Computed values

| Crystal | System | Method | Remark | Energy change of the surface reaction, each species adsorbed on its own [eV] |
|---|---|---|---|---|
| SiH2OC(CH3)(CHC(CH3)(O))(a) fragmentation to acac(a) + SiH2(a) on (011)-oriented IrSi with a terminating layer of Si (axes chosen so that b < a < c) | acac: acetylacetonate | r2SCAN+rVV10//rev-vdW-DF2 | not checked against measurements | 0.47 |